r²SCAN run on rhombohedral CrPdRh₂ in R3̄m, rhombohedral finished: net magnetic moment μ = 0.00 μ_B/atom